crystal & space group & system & functional & remark & transition level above valence band (+2/+1) [eV] & transition level below conduction band (+2/+1) [eV] & transition level above valence band (+1/0) [eV] & transition level below conduction band (+1/0) [eV] \\
\hline
Ba$_{4}$Zr$_{3}$O$_{10}$ & I4/mmm & Vac$_{O}$ defect, reduced coordinates (0, 0, 0.07), position 4e & r2SCAN with HSE06 band edges & further charges may be stable & 3.53 & 1.16 & 4.38 & 0.31 \\